DFT results

With DFT-LDA, we obtain for Fe on the Ru site (Fe_Ru) in Ru₃Ir intermetallic (P6₃/mmc) (sublattice concentration 1/18) a DOS within ~0.4 eV of EF of 0.888 states/eV per atom, a spin polarization ratio near the Fermi energy of 1.14 %, a cell spin magnetic moment of 0.988 μ_B and a largest local magnetic moment (spin contribution) of 1.155 μ_B. With rVV10, we obtain for a neutral W-site vacancy (V_W) (next to 4 Se and 2 Te) in MoSe₃TeW (Pmm2) (supercell size: 24 atoms, reference: pure elements) an E_f of 2.98 eV. Calculations on the strontium titanium cobalt oxide Sr₄TiCoO₈ (Cmmm) with DFT (r2SCAN) yield a lattice constant a of 5.401 Å, a unit-cell parameter b of 12.51 Å and a c-axis length of 5.389 Å. With HISS, we obtain for the (110) surface plane of AsLa₂Se (P4/mmm) (film thickness 15.2 Å) an E_vac − EF of 2.54 eV. With DFT (r2SCAN), we obtain for HfWS4 (P21) (remark: doubtful: it includes the strain energy of another functional's geometry) a formation enthalpy of -0.92 eV/atom. Calculations on the (110) surface plane of HfZr₂Cu intermetallic (P4/mmm) (film thickness 8.9 Å) with HISS yield a computed Eg of 0.00 eV. Calculations on Cu on the Fe site (Cu_Fe) (6-fold site) in iron aluminum germanide Fe₇Al₄Ge₆ (Im-3m) (sublattice concentration 1/14) with r2SCAN+rVV10 (remark: doubtful) yield a DOS within ~0.4 eV of EF of 0.429 states/eV per atom, a spin polarization ratio near the Fermi energy of -29.61 %, a cell spin magnetic moment of 18.25 μ_B and a largest local magnetic moment (spin contribution) of 1.901 μ_B. Calculations on the magnesium lanthanum silver silicide MgLaAgSi₂ (I-4m2) with DFT (r2SCAN) yield a DOS within ~0.4 eV of EF of 0.366 states/eV per atom. Calculations on Fe on the Al site (Fe_Al) in yttrium aluminum oxide Y₃AlO (R-3m) (sublattice concentration 1/7) with hybrid DFT (HSE06) yield a ΔE_sub of 1.05 eV. With WC, we obtain for a neutral Mn-on-Cl antisite defect (Mn_Cl) in a sheet of calcium manganese chloride CaMnCl₆ (32-atom supercell) (remark: doubtful: a label or description may not fit the structure that was computed) an IP of 6.29 eV. Calculations on the (10-10) surface plane of Sc₂AuAl₃ intermetallic (P6₃/mmc) (film thickness 13.9 Å) with r2SCAN+SOC (remark: doubtful: it includes the strain energy of another functional's geometry) yield a surface energy σ of 1.38 J/m². Calculations on the (010) surface plane of sodium zirconium selenide Na₂ZrSe₃ (C2/m) (film thickness 6.0 Å) with hybrid DFT (HSE06) yield an IP of 6.04 eV. Calculations on B on the C site (B_C) (next to 2 Sc and 4 Ta) in scandium tantalum carbide ScTaC₂ (Pmmn) (with 25% boron) with DFT (r2SCAN) yield a lattice constant a of 3.224 Å, a unit-cell parameter b of 4.571 Å, a c-axis length of 6.550 Å, an average nearest-neighbor distance at the 6-coordinate dopant site of 2.323 Å and a volumetric strain based on volume per atom of 2.774 %. Calculations on Ag substituting for Ti in orthorhombic CaTiO3 (Pnma) (1 in 8) with DFT (PBEsol) yield a ΔE_sub of 10.86 eV. Calculations on the (110) surface plane of osmium ruthenium phosphide OsRuP₄ (P2/m) (film thickness 5.0 Å) with HSEsol+SOC yield a CBM depth below vacuum of 4.50 eV. Calculations on the (11-20) surface plane of BaCuZn₂ intermetallic (R-3m) (film thickness 6.4 Å) with hybrid DFT (HSE06) yield a computed Eg of 0.00 eV. Calculations on AlGa4Sb3Se3 (Pmm2) with DFT (r2SCAN) yield a V/N of 28.3 Å³ per atom. With r2SCAN+rVV10, we obtain for the (100) surface plane of magnesium zinc oxide MgZnO₂ (P4/nmm) (film thickness 7.5 Å) a surface energy σ of 2.31 J/m². Calculations on Hf on the Sc site (Hf_Sc) in scandium molybdenum oxide Sc₃MoO₆ (R-3) (sublattice concentration 1/12) with SCAN+rVV10 (remark: doubtful: it includes the strain energy of another functional's geometry) yield a ΔE_sub of 1.41 eV. Calculations on LaNiCu2 (R3m) with DFT-LDA yield a DOS within ~0.2 eV of EF of 0.560 states/eV per atom and an average Fermi velocity of 3.528 10⁵ m/s. Calculations on a neutral In-on-Pt antisite defect (In_Pt) (next to 4 In and 8 Pt) in WPt₆In intermetallic (P4/mmm) (supercell size: 32 atoms, reference: pure elements) with r2SCAN+SOC (remark: doubtful: it includes the strain energy of another functional's geometry) yield an E_f of 0.91 eV. With hybrid DFT (HSE06), we obtain for barium metasilicate (BaSiO₃) (R-3m) a computed Eg of 5.40 eV. With hybrid DFT (HSE06), we obtain for a neutral O interstitial defect (Oᵢ) in TaPd₆Al intermetallic (P4/mmm) (supercell size: 32 atoms, reference: pure elements) (remark: doubtful: it includes the strain energy of another functional's geometry) an E_f of 0.10 eV. With r2SCAN+D3(BJ), we obtain for S₄Se₂TaW₂ (Cm) a lattice constant a of 12.58 Å, a unit-cell parameter b of 3.272 Å, a c-axis length of 9.795 Å, a mass density of 8.010 g cm⁻³, an average nearest-neighbor distance ⟨dNN⟩ of 2.437 Å and a lattice angle β of the conventional cell of 120.8 degrees.